1. Y3Au2Ga [P4/mmm], (110) surface, 7.5 Å film: HISS computed energy gap 0.0 eV